compound  symmetry  method  mean atomic volume [Å³/atom]
copper zinc silicon selenide (Cu2ZnSiSe4)  I-4  r²SCAN  21.1